DFT results

[MACE-MPA-0 (machine-learned potential)] NiMn2Fe in P4/mmm: formation energy from the elements = 0.0 eV/atom